First-principles data

MgZn(SO4)2 (P21/c) by DFT-HSE06 → high-frequency dielectric constant 2.59, refraction index 1.61, n_max − n_min 0.013, optical reflectivity at photon energies below E_g 0.054, electronic polarisability 11.3 Å³ per formula unit
Mg2MnTa2O8 (C2/c) by r²SCAN+U → cell volume per atom 11.4 A^3/atom
IrAl2O6 (P4_2/mnm) by DFT-r2SCAN → formation energy per atom -2.13 eV atom⁻¹
CuPdF4 (P21/c), at 300 K by r²SCAN+rVV10 → frequency at 50% cumulative lattice thermal conductivity for 100 nm grains 72 cm-1, frequency at 90% cumulative lattice thermal conductivity for 100 nm grains 299 cm-1
GeTeSe (P1), T = 600 K by r²SCAN+rVV10 → median free path of the heat carriers 6.0 nm, median group speed of heat-conducting phonon modes 1.5 km/s, median τ_ph (heat carriers) 4.0 ps
TiZr3Pb4O12 (Pm) by DFT-r2SCAN (remark: signs depend on the cell's orientation) → piezoelectric stress coefficient e11 -4.71 C m⁻², piezoelectric stress coefficient e12 0.00 C m⁻², piezoelectric stress coefficient e13 2.27 C m⁻², piezoelectric stress coefficient e15 0.19 C m⁻², piezoelectric stress coefficient e24 3.36 C m⁻², piezoelectric stress coefficient e26 -2.36 C m⁻²
RbBrO3 (R3m) by DFT-r2SCAN → largest squared electromechanical coupling factor for thickness-shear vibration 10.6 %, highest transverse thin-film piezoelectric coefficient e_31,f 0.16 C m⁻², largest energy harvesting figure of merit e_31,f²/ε 0.45 GPa
VY2O5 (C2/c) by r²SCAN+U and HSE06 → highest longitudinal-optic (LO) polar mode frequency 880 cm-1